DFT results

bare α-Al2O3(0001), C atom (bonded to 3 H and N; C-N 1.45 Å; one of 8 alike) of intact adsorbed Ta(NMe2)5, coverage 0.73 per nm² by HSE06 ΔSCF on r2SCAN+rVV10 geometries (remark: its lab check passed, but had no case like this; partly dissociated, with a bond stretched by over 18%; at best metastable, as a reacted form is lower) => C 1s core ionization energy (relative to the vacuum level of the surface with no adsorbate, calibrated using one experimental peak) 290.68 eV
bare monoclinic-phase HfO<sub>2</sub> (001) substrate, C atom (in C4F4; bonded to F and 2 C) of reacted hexafluorobutadiene (split into C4F4 (on Hf and O) and 2 × F (on Hf)), adsorption density 0.95 nm⁻² by PBEsol ΔSCF on r2SCAN+rVV10 geometries (remark: its lab check passed, but had no case like this; the surface is metastable, as it has a lower form; other products may be lower; less sure, as electrons probably drifted into a level that the hole pulls down) => C 1s core ionization energy (relative to the vacuum level of the surface with no adsorbate, calibrated using one experimental peak) 293.08 eV
low-cristobalite SiO<sub>2</sub> (101) facet carrying trimethylsilyloxy groups at 2.4/nm² and OH at 2.4/nm², C atom (in a molecule with no bond to the surface; bonded to 3 H and N; one of 6 alike) of intact adsorbed ZrCp(NMe2)3, adsorption density 0.61 nm⁻² by PBEsol ΔSCF on r2SCAN+rVV10 geometries (remark: its lab check passed, but had no case like this; one of several forms of this termination) => C 1s core ionization energy (relative to the vacuum level of the surface with no adsorbate, calibrated using one experimental peak) 289.93 eV